DFT results

r2SCAN+rVV10 predicts that a-HfMgOx (Hf:Mg = 53:47) (remark: a learned potential made the glass) has a harmonic phonon specific heat at 100 K of 0.138 J/g·K, a harmonic phonon specific heat at 150 K of 0.218 J/g·K, a harmonic phonon specific heat at 200 K of 0.282 J/g·K, a harmonic phonon specific heat at 250 K of 0.329 J/g·K, a harmonic phonon specific heat at 300 K of 0.364 J/g·K and a harmonic phonon specific heat at 400 K of 0.407 J/g·K.
r²SCAN gives amorphous Fe58B24Co18 (remark: a learned potential made the glass) a harmonic phonon specific heat at 500 K of 0.512 J/g·K and a harmonic phonon specific heat at 600 K of 0.522 J/g·K.
r2SCAN+rVV10 predicts that a-SiN (3.029 g/cm3) (remark: a learned potential made the glass) has a harmonic phonon specific heat at 500 K of 0.941 J/g·K and a harmonic phonon specific heat at 600 K of 1.00 J/g·K.
r²SCAN gives amorphous Ni63Al29Ta8 (remark: a learned potential made the glass; some cells are partly ordered) a harmonic phonon specific heat at 100 K of 0.215 J/g·K, a harmonic phonon specific heat at 150 K of 0.296 J/g·K, a harmonic phonon specific heat at 200 K of 0.340 J/g·K, a harmonic phonon specific heat at 250 K of 0.365 J/g·K, a harmonic phonon specific heat at 300 K of 0.380 J/g·K and a harmonic phonon specific heat at 400 K of 0.397 J/g·K.
r2SCAN+rVV10 predicts that a-Ge–As–Te (10 at.% Ge, 5 at.% As and 85 at.% Te) (remark: a learned potential made the glass) has a harmonic phonon specific heat at 500 K of 0.207 J/g·K and a harmonic phonon specific heat at 600 K of 0.208 J/g·K.
r2SCAN+rVV10 gives a-LaHfSiOx (La:Hf:Si = 69:18:13) (remark: a learned potential made the glass) a harmonic phonon specific heat at 100 K of 0.164 J/g·K, a harmonic phonon specific heat at 150 K of 0.231 J/g·K, a harmonic phonon specific heat at 200 K of 0.279 J/g·K, a harmonic phonon specific heat at 250 K of 0.312 J/g·K, a harmonic phonon specific heat at 300 K of 0.335 J/g·K and a harmonic phonon specific heat at 400 K of 0.365 J/g·K.
r2SCAN+rVV10 gives amorphous Ge34Se43Te23 (remark: a learned potential made the glass) a harmonic phonon specific heat at 500 K of 0.278 J/g·K and a harmonic phonon specific heat at 600 K of 0.280 J/g·K.
r2SCAN+rVV10 gives a-SiKBNaOx (Si:K:B:Na = 54:30:8:8) (remark: a learned potential made the glass) a harmonic phonon specific heat at 100 K of 0.356 J/g·K, a harmonic phonon specific heat at 150 K of 0.494 J/g·K, a harmonic phonon specific heat at 200 K of 0.601 J/g·K, a harmonic phonon specific heat at 250 K of 0.688 J/g·K, a harmonic phonon specific heat at 300 K of 0.760 J/g·K and a harmonic phonon specific heat at 400 K of 0.868 J/g·K.
r2SCAN+rVV10 predicts that a-Ga–Si–Te (30 at.% Ga, 11 at.% Si and 59 at.% Te) (remark: a learned potential made the glass) has a harmonic phonon specific heat at 500 K of 0.246 J/g·K and a harmonic phonon specific heat at 600 K of 0.248 J/g·K.
r2SCAN+rVV10 predicts that a-Ge–Te–Se (17 at.% Ge, 35 at.% Te and 48 at.% Se) (remark: a learned potential made the glass) has a harmonic phonon specific heat at 100 K of 0.195 J/g·K, a harmonic phonon specific heat at 150 K of 0.225 J/g·K, a harmonic phonon specific heat at 200 K of 0.240 J/g·K, a harmonic phonon specific heat at 250 K of 0.247 J/g·K, a harmonic phonon specific heat at 300 K of 0.252 J/g·K and a harmonic phonon specific heat at 400 K of 0.256 J/g·K.
r2SCAN+rVV10 predicts that a-Ge–Sb–Se (43 at.% Ge, 25 at.% Sb and 32 at.% Se) (remark: a learned potential made the glass) has a harmonic phonon specific heat at 100 K of 0.204 J/g·K, a harmonic phonon specific heat at 150 K of 0.242 J/g·K, a harmonic phonon specific heat at 200 K of 0.259 J/g·K, a harmonic phonon specific heat at 250 K of 0.269 J/g·K, a harmonic phonon specific heat at 300 K of 0.274 J/g·K and a harmonic phonon specific heat at 400 K of 0.279 J/g·K.
r2SCAN+rVV10 predicts that a-ZnGaSnOx (Zn:Ga:Sn = 46:35:19) (remark: a learned potential made the glass) has a harmonic phonon specific heat at 100 K of 0.205 J/g·K, a harmonic phonon specific heat at 150 K of 0.297 J/g·K, a harmonic phonon specific heat at 200 K of 0.368 J/g·K, a harmonic phonon specific heat at 250 K of 0.421 J/g·K, a harmonic phonon specific heat at 300 K of 0.459 J/g·K and a harmonic phonon specific heat at 400 K of 0.508 J/g·K.